Simulation summary

1. orthorhombic TiSi2 [Fddd], one S atom captured by the Si monovacancy, S next to 5 Ti and 7 Si: r²SCAN d_min(S-Ti) 2.48 angstrom, d_min(S-Si) 2.64 angstrom, S offset from the closest perfect-lattice Si position (a vacancy) 0.03 angstrom